Simulation summary

[HSE06] zinc-blende GaAs (space group F-43m), B on Ga's site next to a vacancy of Ga, charge -2, spin 1/2, about Cs symmetry, nucleus: As with 4 Ga at 2.45 to 2.48 Å, 3.97 Å from the atom with the most spin, mean of 2 alike (remark: the isotropic part lacks core polarization; in a test radical the isotropic part was over 25% off the all-electron value): isotropic ⁷⁵As hyperfine coupling a = 24.7 MHz, axial ⁷⁵As hyperfine coupling b (A∥ = a + 2b) = 16.7 MHz